Calculated properties

compound, space group, method, remark, result
cubic HfAu3S4, "P-43m, No. 215", SCAN, doubtful: it includes the strain energy of another functional's geometry, formation energy -0.5 eV atom⁻¹
Na2CdGeS4, I-4, GGA-PBEsol, -, bulk elastic modulus 31 GPa
trigonal Zn6SeTe5, "P3m1, No. 156", r2SCAN0, -, theoretical minimum direct band gap 2.595 eV
cubic TiIrRhGa, "F-43m, No. 216", GGA-PBEsol, -, DOS within ~0.2 eV of EF 0.992 states/eV per atom; average electron speed at the Fermi level 2.335 10⁵ m/s; ħω_p (directional average) 3.579 eV; direction-averaged resistivity scaling figure of merit (ρ0λ) 10.07 10⁻¹⁶ Ω m²